DFT results

Compound; Space group; Case; Theory; Formation energy [eV]
europium silver arsenide EuAgAs; P6_3/mmc; v_As^{0} center, pure-element reservoirs, 24-atom supercell; PBE; 2.66